1. Y₂PtAu (Amm2): LDA (remark: doubtful: it includes the strain energy of another functional's geometry) formation energy -1.08 eV per atom
2. Ti₂TaAl₃ (P3̄m1): HSE (remark: doubtful: it includes the strain energy of another functional's geometry) formation energy -0.28 eV per atom
3. CaMg₂Cd₂ (I4/mmm): LAK (remark: doubtful: it includes the strain energy of another functional's geometry) formation energy -0.11 eV per atom
4. Al₄N₃As (Pmm2): r²SCAN+SOC (remark: doubtful: it includes the strain energy of another functional's geometry) formation energy -1.09 eV per atom